Calculated properties

NiYGeSi [No. 63] by PBEsol → density of states within about 0.2 eV of the Fermi level 0.365 states/eV per atom
AlZr₄ (0 0 1) surface [No. 87], 4.2 Å slab by PBEsol → density of states within about 0.2 eV of the Fermi level 1.256 states/eV per atom
Fe8Co2Si [C2/m], (001) surface, 11.9 Å film by PBEsol → density of states within about 0.2 eV of the Fermi level 0.934 states/eV per atom, spin polarisation near the Fermi level -22.12 %, largest spin moment on one atom 2.804 μB
MoW₂Ta, (010)-oriented film, with a thickness of about 11 Å, orientation given in the ordered crystal's own axes by LDA → density of states within about 0.2 eV of the Fermi level 0.657 states/eV per atom